antipolar Pbca phase of HfO$_{2}$ with Sr substituted on 6.25% of the cation sites and 3.12% of the O sites vacant for charge compensation, polar-phase (111) in-plane lattice, ε$_{∥}$ = +2%, this phase in its lowest-energy epitaxial orientation, single quasirandom Hf$_{30}$Sr$_{2}$O$_{62}$ supercell by r2SCAN+rVV10 (remark: not checked against measurements; the polar phase is strongly distorted) → energy relative to the polar Pca21 film -11.9 meV per formula unit
the reaction C2* → 2 C* on Ir(100) by rev-vdW-DF2 (remark: not checked against measurements) → reaction energy (each species adsorbed separately) -1.23 eV
ZrCl$_{4}$ on an unpassivated rutile GeO$_{2}$(110) surface, associative (non-dissociative) adsorption at 0.93 nm⁻² by ωB97M-V//r2SCAN+rVV10 (remark: not checked against measurements; depends on the slab's thickness) → adsorption energy (negative if bound) -2.57 eV
Cu in #225, ordered alloy with selenium at a site fraction x = 1/16 on the copper sublattice, neutral Cu$_{15}$Se cell of space group Im-3m, uniaxial tension along [110], other stress components relaxed by DFT-r2SCAN → transverse strain (perpendicular to the load and to [001], at 1% tensile strain) 0.1 %, transverse strain (perpendicular to the load and to [001], at 2.5% tensile strain) 0.3 %, transverse strain (perpendicular to the load and to [001], at 5% tensile strain) 0.8 %, transverse strain (perpendicular to the load and to [001], at 6.2% tensile strain) 1.1 %, transverse strain (perpendicular to the load and to [001], at 7.5% tensile strain) 1.4 %, transverse strain (perpendicular to the load and to [001], at 8.2% tensile strain) 1.6 %
a-Ga-Zn-O (cation ratio Ga:Zn = 1:2), Ga atom (with a share of the trapped electrons; neighbours O at 1.89, 2.01 and 2.04 Å; nearest metal Zn at 2.61 Å; 1.65 Å from the defect) at an O vacancy holding one H (charge -1; as H on metal; the missing O was bonded to 1 Ga and 3 Zn; nearest metals Ga at 1.7 Å, Zn at 1.9 Å, Zn at 2.1 Å, Zn at 2.3 Å and Ga at 3.5 Å) by HSE06 ΔSCF on r2SCAN geometries (remark: not checked against measurements; a learned potential made the glass; metals trap two of the electrons, and in HSE06 such forms are almost never as stable as charge +1; without the cell's charged background, about 0.2 eV higher per unit of positive charge) → core-level Ga 2p binding-energy shift (relative to its element's mean in the defect-free film) -0.48 eV
diffusion of F along the (11-22)[1-100] symmetric tilt GB in hcp Ru by RPBE (remark: the same calculation in r2SCAN missed its lab check) → segregation energy from its most stable site in bulk Ru (negative if bound) -0.92 eV
ordered In$_{0.25}$Al$_{0.75}$P in #215, interstitial Cl (Cl$_{i}$), ordered alloy by DFT-r2SCAN → distance from the Cl atom to its nearest neighbour, P (charge +1) 2.15 Å, distance from the Cl atom to its nearest neighbour, Al (charge -1) 2.35 Å
cobalt silicide (CoSi) in #198, interstitial H diffusion, at the highest-energy saddle point for 3D diffusion, H coordinated by 1 Co and 2 Si by DFT-r2SCAN → shortest H-Co distance 1.45 Å, shortest H-Si distance 1.64 Å, distance of H from the nearest ideal Co site 1.35 Å, length of H's hop 1.70 Å